## Ge(100)-(2×1), with one Cl on each dimer atom, one impact of a neutral 25 eV Ar atom, incident along the normal, on a line that passes 0.71 Å from Ge 2.6 Å below the top and 1.29 Å from Ge 4.0 Å below the top, slab at 0 K, depths below the host's highest atom, negative above it
r2SCAN molecular dynamics results
remark: one trajectory, not a mean
kinetic energy (KE) of the substrate atoms at a simulation time of 37.6 fs: 0.82 eV
kinetic energy (KE) of the substrate atoms at a simulation time of 43.7 fs: 0.89 eV
kinetic energy (KE) of the substrate atoms at a simulation time of 61.6 fs: 5.22 eV
kinetic energy (KE) of the substrate atoms at a simulation time of 120.4 fs: 11.17 eV
kinetic energy (KE) of the substrate atoms at a simulation time of 174.4 fs: 5.68 eV
kinetic energy (KE) of the substrate atoms at a simulation time of 228.4 fs: 3.81 eV

## β-Si3N4(0001) with 6.0 F and 6.0 NH per nm², one impact of a neutral 50 eV Ar atom, incident along the normal, on a line that passes 0.15 Å from H 0.7 Å above the top and 0.52 Å from N 0.2 Å below the top, slab at 0 K, depths below the host's highest atom, negative above it
r2SCAN molecular dynamics results
remark: one trajectory, not a mean
kinetic energy (KE) of the substrate atoms at a simulation time of 24.1 fs: 14.60 eV
kinetic energy (KE) of the substrate atoms at a simulation time of 31.7 fs: 16.98 eV
kinetic energy (KE) of the substrate atoms at a simulation time of 76.2 fs: 8.18 eV
kinetic energy (KE) of the substrate atoms at a simulation time of 139 fs: 8.64 eV
kinetic energy (KE) of the substrate atoms at a simulation time of 185.4 fs: 10.68 eV
kinetic energy (KE) of the substrate atoms at a simulation time of 212.6 fs: 10.41 eV

## bare anatase TiO2(101), one impact of a neutral 25 eV Ar atom, normal incidence, aimed 0.1 Å from the highest Ti atom, on a line passing 1.58 Å from O at the top and 0.10 Å from Ti 0.9 Å below the top, slab at 0 K, depth measured below the host's highest atom, negative above it
r2SCAN molecular dynamics results
remark: one trajectory, not a mean
kinetic energy (KE) of the substrate atoms at a simulation time of 45.8 fs: 13.68 eV
kinetic energy (KE) of the substrate atoms at a simulation time of 62.7 fs: 12.60 eV
kinetic energy (KE) of the substrate atoms at a simulation time of 79.3 fs: 9.77 eV
kinetic energy (KE) of the substrate atoms at a simulation time of 96 fs: 7.72 eV
kinetic energy (KE) of the substrate atoms at a simulation time of 114.4 fs: 7.79 eV
kinetic energy (KE) of the substrate atoms at a simulation time of 157.3 fs: 8.78 eV

## Cl-dosed clean Cu(111), 9.1 Cl atoms/nm², one impact of a neutral 15 eV Ar atom, target at 0 K, bombarded at normal incidence, line of incidence 0.84 Å from Cl (1.6 Å above the surface) and 0.17 Å from Cu (0.4 Å deep), depth zero at the highest host atom, negative on the vacuum side
r2SCAN molecular dynamics results
remark: the total energy wasn't well conserved; one trajectory, not a mean
kinetic energy (KE) of the substrate atoms at a simulation time of 297.5 fs: 4.19 eV
kinetic energy (KE) of the substrate atoms at a simulation time of 538.6 fs: 3.15 eV

## clean amorphous Al2O3 surface, one impact of a neutral 25 eV Ar atom, normal incidence, impact parameters 0.83 Å to O (1.5 Å deep) and 1.21 Å to Al (1.9 Å deep), slab at 0 K, depth measured from the topmost host atom, positive inward
r2SCAN molecular dynamics results
remark: one trajectory, not a mean; a learned potential made the glass
kinetic energy (KE) of the substrate atoms at a simulation time of 248.6 fs: 6.81 eV

## clean Mo(110), one impact of a neutral 25 eV Kr atom, normally incident on a substrate at 0 K, aimed 0.1 Å off the outermost molybdenum atom, along a line 0.10 Å from top-layer molybdenum and 1.47 Å from molybdenum 2.1 Å beneath the top, depths from the outermost substrate atom, negative on the vacuum side
r2SCAN molecular dynamics results
remark: one trajectory, not a mean
kinetic energy (KE) of the substrate atoms at a simulation time of 79.9 fs: 13.24 eV
kinetic energy (KE) of the substrate atoms at a simulation time of 119.8 fs: 6.88 eV
kinetic energy (KE) of the substrate atoms at a simulation time of 155 fs: 4.46 eV
kinetic energy (KE) of the substrate atoms at a simulation time of 191 fs: 6.49 eV
kinetic energy (KE) of the substrate atoms at a simulation time of 231.3 fs: 11.16 eV
kinetic energy (KE) of the substrate atoms at a simulation time of 690 fs: 4.28 eV

## Si(111):H (one H per top Si atom) after exchange of 7.8 H per nm² for F, one impact of a neutral 50 eV Ar atom, θ = 0°, impact point 0.1 Å from the uppermost Si atom, impact parameter 0.10 Å to an F at +1.6 Å and 0.10 Å to an Si at 0 Å relative to the top, Ts = 0 K, depth positive below the highest host atom, negative above
r2SCAN molecular dynamics results
remark: one trajectory, not a mean
kinetic energy (KE) of the substrate atoms at a simulation time of 0.8 fs: 0.00 eV
kinetic energy (KE) of the substrate atoms at a simulation time of 5 fs: 0.00 eV
kinetic energy (KE) of the substrate atoms at a simulation time of 9.2 fs: 0.04 eV
kinetic energy (KE) of the substrate atoms at a simulation time of 13.5 fs: 1.90 eV
kinetic energy (KE) of the substrate atoms at a simulation time of 17.2 fs: 10.77 eV
kinetic energy (KE) of the substrate atoms at a simulation time of 20.7 fs: 20.24 eV

## Si0.5Ge0.5(100)-(2×1), with one Cl on each dimer atom, one impact of a neutral 35 eV Ar atom, incident along the normal, aimed at a point 0.1 Å from the highest Si atom, on a line that passes 0.64 Å from Cl 1.9 Å above the top and 0.10 Å from Si at the top, slab at 0 K, depths below the host's highest atom, negative above it
r2SCAN molecular dynamics results
remark: one trajectory, not a mean
kinetic energy (KE) of the substrate atoms at a simulation time of 1 fs: 0.00 eV
kinetic energy (KE) of the substrate atoms at a simulation time of 6 fs: 0.00 eV
kinetic energy (KE) of the substrate atoms at a simulation time of 11 fs: 0.01 eV
kinetic energy (KE) of the substrate atoms at a simulation time of 16.2 fs: 0.40 eV
kinetic energy (KE) of the substrate atoms at a simulation time of 22.6 fs: 7.69 eV
kinetic energy (KE) of the substrate atoms at a simulation time of 24.4 fs: 11.67 eV